First-principles data

[r2SCAN on r2SCAN+rVV10 geometries] clean Ir(111) surface, reacted CH2 (split into CH (on Ir) and H (on Ir)), coverage 0.98 × 10¹⁴ cm⁻² (remark: other products may be lower): work function of the adsorbate-covered surface = 5.28 eV